DFT results

## tetragonal FeIr3 [No. 123], under biaxial strain of +2.25% in the (001) plane, other dimensions fixed
PBEsol+SOC results
density of states within about 0.4 eV of the Fermi level: 1.125 states/eV per atom
largest spin moment on one atom: 2.519 μB
largest orbital moment on one atom, in size: 0.119 μB

## LiAu [P4/nmm], 2 + 2 superlattice
HSE06 hybrid DFT results
density of states within about 0.4 eV of the Fermi level: 0.170 states/eV per atom